Computed values

* TiWN2 (P-6m2), +2% biaxial strain in the (0001) plane, other dimensions held: DFT (r2SCAN) mean magnitude of the group velocity on the Fermi surface 2.584 10⁵ m/s
* Ag3Pt (Pm-3m), on the lattice of Ag3In: revPBE mean magnitude of the group velocity on the Fermi surface 8.519 10⁵ m/s
* La3Pb (Pm-3m): DFT-LDA (remark: doubtful) mean magnitude of the group velocity on the Fermi surface 3.290 10⁵ m/s
* Ba3Ca (Fm-3m): DFT-LDA (remark: doubtful) mean magnitude of the group velocity on the Fermi surface 2.109 10⁵ m/s
* AlSn (P-6m2), -4.5% uniaxial strain along [0001]: DFT (PBE) (remark: doubtful) mean magnitude of the group velocity on the Fermi surface 11.88 10⁵ m/s, strain energy 17.73 meV per atom
* InAu (P4/mmm, #123): DFT (r2SCAN) (remark: doubtful) mean magnitude of the group velocity on the Fermi surface 10.09 10⁵ m/s
* L10 PtNi: DFT-LDA mean magnitude of the group velocity on the Fermi surface 2.996 10⁵ m/s, total energy with respect to the CuPt structure type -52.60 meV per atom
* Zn2HfBa (P4/mmm, #123), uniaxially strained by +2% along [110]: DFT (r2SCAN) (remark: doubtful) mean magnitude of the group velocity on the Fermi surface 4.620 10⁵ m/s, strain energy 2.715 meV per atom
* MgGePBi (R3m, #160), uniaxially strained by +1.6% along [1-100]: PBE+SOC mean magnitude of the group velocity on the Fermi surface 6.625 10⁵ m/s
* AlTlMg2 (F-43m, #216): PBEsol+D3 (remark: doubtful) mean magnitude of the group velocity on the Fermi surface 8.790 10⁵ m/s
* AlCuNiAg (P4mm, #99): DFT (PBEsol) (remark: doubtful) mean magnitude of the group velocity on the Fermi surface 6.609 10⁵ m/s
* AgFe3 (Pm-3m, #221): DFT (r2SCAN) (remark: doubtful) mean magnitude of the group velocity on the Fermi surface 2.883 10⁵ m/s
* PbCdMg2 (F-43m, #216): revPBE (remark: doubtful) mean magnitude of the group velocity on the Fermi surface 8.555 10⁵ m/s
* SnEuN2 (P3m1, #156), +0.8% (0001) biaxial strain: DFT (PBE) mean magnitude of the group velocity on the Fermi surface 0.877 10⁵ m/s, highest spin magnetic moment among all atomic sites 6.327 μ_B, strain energy 0.627 meV per atom, average in-plane normal stress (+ tensile, − compressive) 0.767 GPa
* CrAuS2 (R-3m, #166): DFT (PBE) (remark: not the ground state) mean magnitude of the group velocity on the Fermi surface 2.793 10⁵ m/s, highest spin magnetic moment among all atomic sites 2.906 μ_B
* Sn3Y (Fm-3m, #225), keeping the YCd3 lattice: DFT (r2SCAN) (remark: doubtful) mean magnitude of the group velocity on the Fermi surface 6.602 10⁵ m/s
* ZnPdMg2 (P4/mmm, #123), uniaxially strained by -0.5% along [001]: DFT (PBEsol) (remark: doubtful) mean magnitude of the group velocity on the Fermi surface 9.809 10⁵ m/s
* CdSnSe2 (P4/mmm, #123), uniaxially strained by +2.4% along [001]: DFT (PBE) (remark: doubtful) mean magnitude of the group velocity on the Fermi surface 6.573 10⁵ m/s
* W3Cu (Fm-3m, #225): LAK (remark: doubtful) mean magnitude of the group velocity on the Fermi surface 2.397 10⁵ m/s
* Ag3Sb (P-6m2, #187): LAK (remark: doubtful) mean magnitude of the group velocity on the Fermi surface 10.69 10⁵ m/s
* SnNiCoSi (P4mm, #99): DFT (PBE) mean magnitude of the group velocity on the Fermi surface 3.174 10⁵ m/s
* Pb3Zr (I4/mmm, #139): SCAN (remark: doubtful) mean magnitude of the group velocity on the Fermi surface 5.744 10⁵ m/s
* In2NP (P-6m2, #187): rVV10 mean magnitude of the group velocity on the Fermi surface 2.237 10⁵ m/s
* PtTe2 (P-3m1): DFT (PBE) (remark: doubtful) mean magnitude of the group velocity on the Fermi surface 5.385 10⁵ m/s
* SnNb3 (Pm-3m, #221), -1% (111) biaxial strain: PW91 (remark: doubtful) mean magnitude of the group velocity on the Fermi surface 2.978 10⁵ m/s
* ZrN (P63/mmc, #194), under biaxial strain of -1.5% in the (0001) plane, other dimensions fixed: DFT (PBE) (remark: doubtful) mean magnitude of the group velocity on the Fermi surface 4.715 10⁵ m/s
* B2 IrAl: DFT (PBEsol) mean magnitude of the group velocity on the Fermi surface 4.173 10⁵ m/s
* hcp Zn: DFT (PBE) mean magnitude of the group velocity on the Fermi surface 14.06 10⁵ m/s
* MnRh (Pm-3m): DFT (PBEsol) (remark: doubtful) mean magnitude of the group velocity on the Fermi surface 3.877 10⁵ m/s
* GaTlMg2 (F-43m, #216): rSCAN (remark: doubtful) mean magnitude of the group velocity on the Fermi surface 9.914 10⁵ m/s
* InAgSe2 (P3m1, #156): revPBE (remark: doubtful) mean magnitude of the group velocity on the Fermi surface 2.605 10⁵ m/s
* W3Al (Fm-3m, #225): PW91 (remark: doubtful) mean magnitude of the group velocity on the Fermi surface 4.456 10⁵ m/s